ordered Sn0.5Ge0.5O2 (P21/c), (010) face, 7.0 Å thick / GGA-PBE / IP 8.03 eV